Simulation summary

Calculations on PtSnZrSe<sub>6</sub> (Cm) with DD-r2SCANH+SOC yield a calculated minimum direct band gap of 1.488 eV.
Calculations on LaSeO<sub>3</sub>F (P-1) with r2SCAN yield a longest F bond length in the first coordination shell of 2.357 Å.
Calculations on AlMn<sub>2</sub>Mo (Fm-3m) (ε<sub>biax</sub> = -1.5% in the (001) plane) with MACE-MPA-0 (machine-learned potential) yield a cell volume per atom of 13 Å3/atom.
With r2SCAN, we obtain for In<sub>3</sub>As<sub>2</sub>Sb (P31m) a ΔH<sub>f</sub> of -0.3 eV atom⁻¹.